Simulation summary

Task: estimate the r2SCAN result for a neutral boron self-interstitial in Ir3Sc3BGe2 (P31m, No. 157) (27 atoms per supercell).
Answer: max. displacement of host atoms 0.876 Å

Q: What does MACE-MPA-0 (machine-learned potential) give for Cl substituting for B in Hf2Ru6B (Fm-3m) (1 in 4)?
A: The substitution energy E_sub is 3.65 eV.

Task: estimate the r2SCAN result for Au substituting for Pd in MgSc4PdCu2 (R-3m) (1 in 4).
Answer: electronic density of states near the Fermi level (within about 0.4 eV) 0.760 states/eV per atom

Task: estimate the SevenNet-0 (machine-learned potential) result for the (010) surface plane of CdCa2Sb2 (Pnma, No. 62) (6.9 Å thick film).
Answer: surface energy σ 0.60 J/m2

Task: estimate the optB88-vdW result for a neutral titanium-on-niobium antisite in Nb2TiSb (P4_2/mmc, No. 131) (32 atoms per supercell).
Answer: electronic density of states near the Fermi level (within about 0.4 eV) 1.142 states/eV per atom

Q: What does r2SCAN give for the (100) surface plane of ZnNiCoTi (I-4m2, No. 119) (3.8 Å thick film)?
A: The work function Φ is 4.24 eV.

Task: estimate the r2SCAN result for a substitutional zinc impurity at the indium site in SnIn2Ag5 (Pmmm, No. 47) (25% Zn doping).
Answer: unit-cell edge length a 4.250 Å, cell length b 4.248 Å, c-axis length 8.454 Å, average bond length at the dopant site (12 nearest neighbors) 2.951 Å and volume change per atom -2.973 %

Task: estimate the HSE06 result for the (110) surface plane of PtCoFe (I4mm, No. 107) (5.7 Å thick film).
Answer: theoretical bandgap 0.00 eV

Task: estimate the r2SCAN result for a substitutional silver impurity at the zinc site in ZnMg2O3 (P-3m1, No. 164) (sublattice concentration 1/4).
Answer: unit-cell edge length a 3.027 Å, c-axis length 7.407 Å, average bond length at the dopant site (6 nearest neighbors) 2.254 Å and volume change per atom 3.022 %

Task: estimate the r2SCAN result for TiMoAl4 (Imma).
Answer: electronic density of states near the Fermi level (within about 0.4 eV) 0.437 states/eV per atom, spin polarization around the Fermi energy 6.30 % and largest local spin magnetic moment μ_spin 0.464 μB

Task: estimate the PBEsol result for the (100) surface plane of InGeTe3 (P2_1/m, No. 11) (11.1 Å thick film).
Answer: mean nearest-neighbour distance 2.749 Å, slab thickness between the outermost nuclei 9.820 Å and shortest interatomic contact 2.655 Å

Q: What does r2SCAN give for a substitutional gallium impurity at the indium site (site 1 of 3) in In6Co (P4/mmm, No. 123) (sublattice concentration 1/24)?
A: The unit-cell edge length a is 4.454 Å, the c-axis length is 8.054 Å, the average bond length at the dopant site (12 nearest neighbors) is 3.250 Å and the volume change per atom is -1.195 %.